Mg3Au2Cu [Cmmm]
functional: mBEEF
atomic volume: 16.4 Å3/atom